CaGe₄LaNi₂ (No. 38)
functional: r²SCAN
plasma frequency: 4.43 eV
rms band velocity at the Fermi level: 5.96 ×10⁵ m/s
bulk resistivity × electron mean free path: 15.3 ×10⁻¹⁶ Ω m²
ωp,min: 3.21 eV
largest principal value of ωp: 5.13 eV
ρλ product along the best axis: 11.2 ×10⁻¹⁶ Ω m²

NiRhTe₄ (No. 10)
functional: r2SCAN+rVV10
plasma frequency: 3.97 eV
rms band velocity at the Fermi level: 6.70 ×10⁵ m/s
bulk resistivity × electron mean free path: 22.2 ×10⁻¹⁶ Ω m²
ωp,min: 3.05 eV
largest principal value of ωp: 4.46 eV
ρλ product along the best axis: 18.4 ×10⁻¹⁶ Ω m²

Ca₃Pd (No. 62)
functional: r²SCAN
plasma frequency: 2.66 eV
rms band velocity at the Fermi level: 3.84 ×10⁵ m/s
bulk resistivity × electron mean free path: 28.6 ×10⁻¹⁶ Ω m²
ωp,min: 2.34 eV
largest principal value of ωp: 2.85 eV
ρλ product along the best axis: 25.0 ×10⁻¹⁶ Ω m²

K₂Pd₃Tl (No. 166)
functional: r²SCAN
plasma frequency: 4.11 eV
rms band velocity at the Fermi level: 7.25 ×10⁵ m/s
bulk resistivity × electron mean free path: 22.4 ×10⁻¹⁶ Ω m²
ωp,min: 3.22 eV
largest principal value of ωp: 5.48 eV
ρλ product along the best axis: 13.7 ×10⁻¹⁶ Ω m²

HfZr2IrAu2In3 (Amm2)
functional: r²SCAN
plasma frequency: 2.46 eV
rms band velocity at the Fermi level: 3.19 ×10⁵ m/s
bulk resistivity × electron mean free path: 27.6 ×10⁻¹⁶ Ω m²
ωp,min: 1.50 eV
largest principal value of ωp: 3.67 eV
ρλ product along the best axis: 12.1 ×10⁻¹⁶ Ω m²

Cu₂Pd₃V (No. 123)
functional: r²SCAN
plasma frequency: 4.01 eV
rms band velocity at the Fermi level: 3.58 ×10⁵ m/s
bulk resistivity × electron mean free path: 12.3 ×10⁻¹⁶ Ω m²
ωp,min: 2.95 eV
largest principal value of ωp: 4.44 eV
ρλ product along the best axis: 9.90 ×10⁻¹⁶ Ω m²

Mn₂PdS₄ (No. 227)
functional: r²SCAN
plasma frequency: 2.64 eV
rms band velocity at the Fermi level: 3.87 ×10⁵ m/s
bulk resistivity × electron mean free path: 28.8 ×10⁻¹⁶ Ω m²
current spin polarisation P: 84 %

ordered Ba₀.₅Sr₀.₅Mg₃ (No. 38)
functional: r²SCAN
plasma frequency: 3.32 eV
rms band velocity at the Fermi level: 4.24 ×10⁵ m/s
bulk resistivity × electron mean free path: 20.7 ×10⁻¹⁶ Ω m²
ωp,min: 3.23 eV
largest principal value of ωp: 3.47 eV
ρλ product along the best axis: 18.9 ×10⁻¹⁶ Ω m²

La₃Sn (No. 139)
functional: r²SCAN
plasma frequency: 3.79 eV
rms band velocity at the Fermi level: 4.14 ×10⁵ m/s
bulk resistivity × electron mean free path: 15.3 ×10⁻¹⁶ Ω m²
ωp,min: 3.41 eV
largest principal value of ωp: 3.96 eV
ρλ product along the best axis: 13.7 ×10⁻¹⁶ Ω m²

Ga₆Mg₂₃ (No. 225)
functional: r²SCAN
plasma frequency: 3.79 eV
rms band velocity at the Fermi level: 5.70 ×10⁵ m/s
bulk resistivity × electron mean free path: 21.1 ×10⁻¹⁶ Ω m²

YPdCuSn2 (I-4m2)
functional: r²SCAN
plasma frequency: 5.46 eV
rms band velocity at the Fermi level: 8.40 ×10⁵ m/s
bulk resistivity × electron mean free path: 14.4 ×10⁻¹⁶ Ω m²
ωp,min: 4.80 eV
largest principal value of ωp: 6.57 eV
ρλ product along the best axis: 9.91 ×10⁻¹⁶ Ω m²

FeSnRuO6 (P42nm)
functional: r2SCAN+U
plasma frequency: 0.24 eV
rms band velocity at the Fermi level: 1.14 ×10⁵ m/s
ωp,min: 0.21 eV
largest principal value of ωp: 0.30 eV
current spin polarisation P: 55 %